DFT results

crystal, symmetry, theory, Drude plasma frequency [eV], root mean square (RMS) electron velocity on the Fermi surface [×10⁵ m/s], resistivity–mean free path product (ρλ) [×10⁻¹⁶ Ω m²], "ħω_p,min [eV]", highest plasma frequency ω_p in any direction [eV], resistivity–mean free path product along the best axis [×10⁻¹⁶ Ω m²]
Zr8VSn2, Immm, r²SCAN, 2.29, 2.34, 24.0, 2.13, 2.58, 19.2
Sc8C4O, "R-3m, No. 166", r²SCAN, 0.77, 1.18, 114, 0.66, 0.82, 103